DFT results

The (100) surface of Ca2Cu2Ga (space group C2/c) (13.7 Å film) was studied in r2SCAN+D3(BJ), where its calculated energy gap equals 0.00 eV.
Co₂Ni₇ (112̄0) (space group P3̄1m) (thickness t = 8.5 Å) was studied in r²SCAN, where its calculated energy gap equals 0.00 eV.
L12 MnNi₃ (311) (thickness t = 4.2 Å) was studied in HSE06, where its calculated energy gap equals 0.00 eV. Experiment gives bulk MnNi3 (ordered fcc, Pm-3m) a band gap of 0 eV (metallic, no gap).
Within mBEEF, Ta₂CrFeRu₂ (space group C2/m) is found to have a calculated energy gap of 0.00 eV.
Within EV93, TaW₂Mo₈ (110) (space group C2/m) (thickness t = 8.3 Å) is found to have a calculated energy gap of 0.00 eV.
Within HISS, Ge₅SSe₃Te (space group R3m) is found to have a calculated energy gap of 0.63 eV.
TeS2 (space group C2) was studied in rev-vdW-DF2 (remark: doubtful: it relaxed to a cell whose proportions differ from the given one's by over 8%), where its calculated energy gap equals 0.96 eV.
Within DD-RSH-CAM, InAl₃As₃P (space group Pm) is found to have a calculated energy gap of 1.86 eV.
Within r2SCAN-L, W₂Os₄GaSn (space group P4/mmm) is found to have a calculated energy gap of 0.00 eV.
Within HISS, a 2D form of In₂Te₃ (space group C2/m) (number of layers: 1) is found to have a calculated energy gap of 1.62 eV. As measured, bulk In2Te3 (sphalerite, high-temperature, F-43m) has a band gap of 1.0 eV (298 K, approximate).
Within HSE06, Ti₃MoCo₂Ge₃ (space group Amm2) is found to have a calculated energy gap of 0.00 eV.
A slab model of the (101̄0) surface of LuAgSn (around 8 angstroms thick, outermost silver swapped out for lithium) was studied in HSE06, where its calculated energy gap equals 0.00 eV.
Within HSE06, Sc₃Pt₂Ga₃ (101̄0) (space group P6̄2m) (thickness t = 6.1 Å) is found to have a calculated energy gap of 0.00 eV.
PbBiO₂F (001) (space group P2₁/m) (thickness t = 14.4 Å) was studied in GGA-PBEsol, where its calculated energy gap equals 2.28 eV.
Within HSE06, the (010) surface of fergusonite LuNbO4 (space group C2/c) (10.8 Å film) is found to have a calculated energy gap of 5.07 eV.
In3Ga2PSb4 (space group R3m) was studied in HSEsol, where its calculated energy gap equals 0.00 eV.
TiNbSi₄ (100) (space group C2/m) (thickness t = 20.4 Å) was studied in r2SCAN+SOC, where its calculated energy gap equals 0.00 eV.
VIr₅ (space group Cmmm) was studied in HISS, where its calculated energy gap equals 0.00 eV.
Within r²SCAN, YSc₄AlN₆ (100) (space group C2/m) (thickness t = 14.2 Å) (remark: doubtful: the cell's symmetry or starting geometry may have kept it from a lower structure) is found to have a calculated energy gap of 0.31 eV.
The (11-20) surface of Nb4ZnSnC2 (space group P-6m2) (4.8 Å film) was studied in GGA-PBEsol, where its calculated energy gap equals 0.00 eV.
Ti2In2N (space group R-3m) was studied in r2SCAN+rVV10, where its calculated energy gap equals 0.00 eV.
Within GGA-PBEsol, Rb₅Cl₄I (space group C2/m) is found to have a calculated energy gap of 3.89 eV.
Within r2SCAN+rVV10, HfZr₂STe₅ (space group Cm) is found to have a calculated energy gap of 0.00 eV.
The (100) surface of Sr2PtZn (space group P21/m) (11.5 Å film) was studied in HISS, where its calculated energy gap equals 0.00 eV.